First-principles data

Compound, Space group, System, Method, Remark, Result
AlCo2Ni, "P2_1/m, #11", lattice parameters set to IrCo2Ni values, GGA-PBEsol, -, density of states within about 0.2 eV of the Fermi level 0.914 states/eV per atom; spin polarisation near the Fermi level -40.07 %; largest spin moment on one atom 1.364 μB
AsBrW, -, "freestanding sheet, +0.5% equibiaxial in-plane strain", rev-vdW-DF2, doubtful, density of states within about 0.2 eV of the Fermi level 0.284 states/eV per atom
LaO2SeTi, "P4/mmm, #123", -, GGA-PBE, -, density of states within about 0.2 eV of the Fermi level 0.398 states/eV per atom
SeTe3WZr, "P3m1, #156", -, vdW-DF-cx, -, density of states within about 0.2 eV of the Fermi level 0.319 states/eV per atom
Ni3PdSi4, "Pm, #6", -3% biaxial strain parallel to (001), GGA-PBE, -, density of states within about 0.2 eV of the Fermi level 0.311 states/eV per atom
CuGaRe2, "P4/mmm, #123", -, GGA-PBEsol, -, density of states within about 0.2 eV of the Fermi level 0.705 states/eV per atom; mean Fermi velocity 4.773 10⁵ m/s
PbCdS2, P4/mmm, on the lattice of SnCdS2, GGA-PBE, -, density of states within about 0.2 eV of the Fermi level 0.136 states/eV per atom; shear modulus (Hill average) 32.30 GPa; Young's modulus (Hill average) 84.06 GPa; elastic constant C11 111.6 GPa; elastic constant C12 67.81 GPa; elastic constant C13 31.70 GPa
Co3Mn2Pd, "P3m1, #156", under +2.25% shear between [0001] and [11-20], GGA-PBEsol, -, density of states within about 0.2 eV of the Fermi level 1.281 states/eV per atom; spin polarisation near the Fermi level -34.47 %; largest spin moment on one atom 1.719 μB; energy relative to the unstrained cell 1.634 meV/atom; shear stress 2.084 GPa